DFT results

At the harmonic transition-state theory on rev-vdW-DF2 level, MoCl₅* + SiH₃* -> MoCl₄* + SiH₃Cl* on Si-terminated tetragonal MoSi₂ (112) (remark: this method missed its lab check on barriers; only an estimate, as no saddle converged; further bonds break past the saddle) shows a log10 of the forward rate constant in site⁻¹ s⁻¹ at 200 °C and unit coverages of -5.3, a log10 of the forward rate constant in site⁻¹ s⁻¹ at 300 °C and unit coverages of -2.2, a log10 of the forward rate constant in site⁻¹ s⁻¹ at 400 °C and unit coverages of 0.1 and a log10 of the reverse rate coefficient in s⁻¹ per surface site at 300 °C, for unit coverages of the reacting species of 2.5.

According to HSE06, O on As's site next to a vacancy of Ga in zinc-blende GaAs (F-43m) (in its lowest form at each charge) has a change in charged-state formation energy at EF = VBM, q = -1, hydrostatic ΔV/V = -1.5% of -215 meV, a change in charged-state formation energy at EF = VBM, q = -1, hydrostatic ΔV/V = +1.5% of 189 meV, a change in defect formation energy at -2% biaxial strain in the (001) plane, most favorable orientation, charge state -1, Fermi level at the VBM of -539 meV, a change in defect formation energy at +2% biaxial strain in the (001) plane, most favorable orientation, charge state -1, Fermi level at the VBM of 70 meV, a formation energy at -1% strain under [110] uniaxial stress relative to the unstrained crystal, charge state -1, energetically most favourable orientation, Fermi level at the valence band maximum of -211 meV and a formation energy at +1% strain under [110] uniaxial stress relative to the unstrained crystal, charge state -1, energetically most favourable orientation, Fermi level at the valence band maximum of -9 meV.

According to LAK on r2SCAN geometries, an O atom (bonded to 1 In, 1 Ga and 1 Zn; 3.39 Å from the defect) at interstitial H (charge -1; as a hydroxyl; nearest metals Ga at 2.3 Å, Ga at 2.8 Å, In at 3.3 Å, In at 3.3 Å and In at 3.6 Å) in a-InGaZnO₄ model prepared by cooling at 270 K/ps (remark: such values missed their lab check; a learned potential made the glass; metals trap two of the electrons, and in HSE06 such forms are almost never as stable as charge +1) has a ¹⁷O C_Q of 3.96 MHz.

At the PBEsol level, anatase TiO2 with 2 Sc for Ti and 1 W for Ti in 16 formula units (lowest arrangement found, stress-free, space group C2, the ideal anatase cell's axes a ≤ b) (remark: not checked against measurements; functionals give different space groups) shows a lattice parameter a of 3.797 Å, a cell length b of 3.797 Å, a c of 9.672 Å and a Vf.u. of 34.87 Å^3.